Calculated properties

the gas-phase reaction MoH2Cp2 + Si(OH)(OSiH3)3 → MoH(OSi(OSiH3)3)Cp2 + H2, second reactant: a molecular model of a lone silanol; surface modeled: silica by transition-state theory with Eckart tunneling on PW6B95-D3(BJ)//ωB97X-D3(BJ) (remark: not checked against measurements) -> log₁₀[k_∞(100 °C)/(cm³ molec⁻¹ s⁻¹)] -35.9, log₁₀[k_∞(200 °C)/(cm³ molec⁻¹ s⁻¹)] -31.8, log₁₀[k_∞(300 °C)/(cm³ molec⁻¹ s⁻¹)] -29.0, log₁₀[k_∞(400 °C)/(cm³ molec⁻¹ s⁻¹)] -27.1
α-cristobalite SiO2(101) surface with a single-silanol density of 4.9 nm⁻², reaction O-H* + Mn(EtCp)2 → O-Mn(EtCp)* + EtCpH (first ligand exchange), surface cell area 1.63 nm² by r2SCAN+rVV10 -> Bader charge of the reacting H atom at the transition state 0.45 e, Bader charge of the reacting Mn atom at the transition state 1.33 e
isolated slab with 8 metal-atom layers built from bulk ferroelectric Pca21 HfO2 in the (101) orientation, c-axis polarization, NH-for-O substitution on both sides of the slab (3 per side, cell area 36 Å²) by one-shot HSE06 on r2SCAN+rVV10 orbitals and geometries (remark: not checked against measurements; it may have no barrier to the lower form; sensitive to the arrangement of H; only metastable; the k-mesh can miss a band edge) -> ionization potential (IP) on the positive-polarization side 4.31 eV, ionization potential of the negatively polarized surface 6.16 eV, EA (positive polar face) 0.86 eV, EA of the negatively polarized surface 2.71 eV, calculated bandgap (counting any surface states) 3.45 eV
HfZrO4 (Pc), interstitial Ta diffusion, an ordered alloy, path: the lowest for long-range travel along one line, charge +2 by GGA-PBEsol (remark: a rival form or path lies close; not checked against measurements) -> ΔV_m (> 0 if the migration barrier rises under compression) 3.0 Å^3
MgO (Fm-3m), N-B pair (N_O–B_Mg), charge-state-specific ground-state geometry by DD-r2SCAN (remark: not checked against measurements) -> minimum principal component of the elastic dipole tensor, charge state -2, Fermi level at the valence band maximum (positive for expansion) 10.9 eV, elastic dipole tensor, middle principal component, q = -2, E_F at VBM, positive if the defect expands the lattice 21.0 eV, largest elastic dipole eigenvalue at charge -2, Fermi energy at the valence-band maximum (positive if the lattice expands) 21.0 eV
asymmetrical 19° grain boundary (5 2 -7 -16)/(1 5 -6 -17) of hcp Ru by LAK + Landauer transport (remark: the same calculation in r2SCAN missed its lab check) -> resistance-area product 0.519 fΩ m², mean electron reflectivity seen from the (5 2 -7 -16) grain 47.7 %, mean electron reflectivity seen from the (1 5 -6 -17) grain 48.0 %, area-normalized Landauer conductance 0.9215 ×10¹⁵ S/m²
Mo(C6H6)2/Si(100)-(2×1) with OH and H on opposite ends of each dimer and every OH on the same side of the row, molecular adsorption, coverage 0.85 nm⁻² by r2SCAN+rVV10 (remark: the gap nearly closes, so it's sensitive to the cell and method) -> net QTAIM charge of the adsorbate 0.07 e, ΔE_vac on adsorption -0.35 eV
elementary step CHCC(C)CHCHC* + O* → CCHCHC(C)CC* + OH* on Ir(211) by RPBE//rev-vdW-DF2 (remark: not checked against measurements) -> energy of reaction with all species adsorbed separately 0.38 eV
Cu (Fm-3m), randomly distributed N interstitials, concentration of 5.8 per 100 host sites by GGA-PBEsol -> typical N–N nearest-neighbor distance 3.33 Å, typical separation of N from its nearest Cu neighbour 1.90 Å, typical Cu–Cu nearest-neighbor distance 2.48 Å
amorphous phase of InGaZnO4 (3 K/ps quench), Zn atom (bonded to 4 O; 3.46 Å from the defect) at an O vacancy (charge 0; the missing O was bonded to 2 Ga and 1 Zn; nearest metals Zn at 1.4 Å, Ga at 1.6 Å, Ga at 2.6 Å, Ga at 3.2 Å and Zn at 3.5 Å) by r²SCAN (remark: not checked against measurements; a learned potential made the glass; with the core hole its sign may differ) -> initial-state ΔBE(Zn 1s) vs. the Zn mean in the defect-free film 0.08 eV, initial-state Zn 1s core-level shift (CLS) from the same atom's binding energy in the pristine structure -0.05 eV
reaction COH* → OH* + C* on N-terminated ε-TaN(10-11) by rev-vdW-DF2 -> C-O bond length in the transition state (breaking bond) 1.92 Å, magnitude of the imaginary vibrational wavenumber at the saddle point, slab kept rigid 355 1/cm, net atomic Bader charges summed over the adsorbate in the transition state -1.43 e, zero-point energy correction to the forward activation energy -0.06 eV
step Al(acac)I_ads → Al(acac)_ads + I_ads on the Al/Sc-terminated Al3Sc(111) slab, acac: acetylacetonate by RPBE//rev-vdW-DF2 (remark: this method puts whole depositions too far uphill) -> energy of reaction with all species adsorbed separately -0.57 eV
the reaction C2H4* → CH2CH* + H* on Si/Ti-terminated C54-TiSi2(131) (axes a < b < c) by rev-vdW-DF2 (remark: not checked against measurements) -> energy of reaction with all species adsorbed separately 0.00 eV
bare Rh(111), O atom (bonded to C and Si) of intact adsorbed Si(OEt)4, coverage 1.01 per nm² by r2SCAN+rVV10 -> bonded O–C distance 1.43 Å, bonded O–Si distance 1.63 Å, vertical offset Δz from the highest non-H atom of the pre-adsorption surface 4.6 Å
Si2H6 adsorbate on a bare α-Al2O3(0001) slab, molecular adsorption, coverage 0.73 nm⁻² by r2SCAN+rVV10 (remark: at best metastable, as a reacted form is lower in r2SCAN+rVV10) -> shortest H(adsorbate)-Al(surface) bond length 1.95 Å, largest change in Si-H bond length on adsorption 0.030 Å, maximum change in Si–Si bond length upon adsorption 0.010 Å
gas-phase reaction ZnH(OtBu) → Zn + tBuOH by ωB97M-V//PBE0-D3(BJ) (remark: not checked against measurements) -> heat of reaction at 298 K (ΔH, negative if exothermic) 25.0 kJ mol⁻¹, Gibbs energy change on reaction at 298 K and 1 bar -8 kJ mol⁻¹, Gibbs energy change on reaction at 500 K and 1 bar -32 kJ mol⁻¹, Gibbs energy change on reaction at 700 K and 1 bar -55 kJ mol⁻¹